crystal	symmetry	system	method	result
HfSn<sub>2</sub>Se<sub>3</sub>S<sub>3</sub>	R3, rhombohedral	-	r2SCAN+D3(BJ)	lattice parameter a 6.477 Å; c lattice constant 18.35 Å; calculated density 5.596 g/cm³; average nearest-neighbor distance 2.582 Å
TeSe	P1	+0.5% uniaxial strain along [100]	HSE06+D3	lattice parameter a 4.458 Å; b lattice parameter 4.518 Å; c lattice constant 10.69 Å; calculated density 5.429 g/cm³; average nearest-neighbor distance 2.507 Å; shortest Se–neighbor distance in the first coordination shell 2.376 Å